compound; symmetry; case; method; remark; result; observed
L10 NiFe; -; (101) face, 16.5 Å thick film; DFT-PBE; -; "avg. NN distance rNN 2.493 Å; vertical distance between the film's topmost and bottommost nuclei 14.36 Å; shortest interatomic distance 2.472 Å"; -
Ge3Si3N8; Imm2, #44; Al_Ge defect (6-fold site), 1 of 6 replaced; SevenNet-0+D3(BJ) (machine-learned potential); -; energy of substitution -1.59 eV; -
ScInN2; P4/mmm, #123; (110) face, 4.5 Å thick film; r2SCAN+rVV10; -; specific surface energy 1.29 J m⁻²; -
MnCr2O4; I41md, #109; Pd_Cr defect, 1 of 8 replaced; vdW-DF-cx; -; "net magnetic moment of the simulation cell (spin only) 2 μB; highest spin magnetic moment among all atomic sites 4.092 μB"; -
SrCu2Sb2; P4/nmm, #129; (110) face, 6.8 Å thick film; WC; doubtful: it includes the strain energy of another functional's geometry; specific surface energy 0.81 J m⁻²; -
InAl3O6; R3; neutral Al vacancy (site 3 of 3), 40-atom cell; PBE+D4; -; "net magnetic moment of the simulation cell (spin only) 3 μB; highest spin magnetic moment among all atomic sites 0.402 μB"; -
ilmenite-type MgSnO3; -; -; revTPSS; -; calculated energy band gap 2.84 eV; MgSnO3 (phase not stated): optical gap 3.38 eV (film, direct allowed, spray-deposited from 1:1 Mg:Sn solution, annealed at 500 C, Tauc plot)
AgInTe2; R3m; (11-20) surface, 4.7 Å film; PET-OMat-S (machine-learned potential); -; specific surface energy 0.14 J m⁻²; -
monoclinic NaNiO2; -; Ni_Na^0 defect, 36-atom supercell; DFT-PBEsol; doubtful; "D(E) averaged from about 0.4 eV below to about 0.4 eV above EF 0.397 states/eV per atom; spin polarization near EF 53.68 %; net magnetic moment of the simulation cell (spin only) 6.194 μB; highest spin magnetic moment among all atomic sites 0.854 μB"; -
BiSbTe2Se; -; sheet; PBE+D3(BJ); -; calculated energy band gap 0.74 eV; -
CaMgCo4O8; Amm2; -; PET-OMat-S (machine-learned potential); doubtful: the cell and its end members may not have kept one structure; energy of mixing ΔE_mix (reference states: CaCo2O4 and MgCo2O4, both in space group Cmcm) 21.95 meV/atom; -
15R-SiC; R3m, #160; P_C defect (site 1 of 5), 1 of 20 replaced; DFT-r2SCAN; -; "calculated width of the largest electronic gap close to EF 1.098 eV; calculated energy of the lowest unoccupied state relative to the highest occupied state 0.000 eV"; undoped SiC (15R, R3m): band gap 2.9 eV (300 K)